We ran HSE06 on MgTiRhIn (F-43m) and found that its computed lowest direct band-gap energy E_dir is 1.633 eV.
We ran r2SCAN on Al3PAsSb (C222) and found that its computed lowest direct band-gap energy E_dir is 1.236 eV.
When K2TeBr4I2 (I4/m) (biaxial ε∥ = -3%, (001) plane) is calculated with rSCAN, the computed lowest direct band-gap energy E_dir is 2.311 eV.
When Mg3BN3 (P4/mmm) is calculated with HSE06, the computed lowest direct band-gap energy E_dir is 1.592 eV, the Voigt–Reuss–Hill shear modulus is 57.46 GPa, the E_VRH is 149.5 GPa, the elastic constant C11 is 292.9 GPa, the elastic constant C12 is 17.65 GPa and the elastic constant C13 is 53.64 GPa.
We ran HSE06 on KLiSe (P-6m2) and found that its computed lowest direct band-gap energy E_dir is 3.272 eV.
When RbBrCl2 (P63/mmc) is calculated with HISS, the computed lowest direct band-gap energy E_dir is 4.435 eV.
When Y2S2Se (Immm) (sheared by +4.5% between the [010] and [100] axes) is calculated with PBEsol, the computed lowest direct band-gap energy E_dir is 2.064 eV.
We ran PBEsol on KClF6 (R-3) (+2.25% uniaxial strain along [11-20], other dimensions held) and found that its computed lowest direct band-gap energy E_dir is 3.339 eV.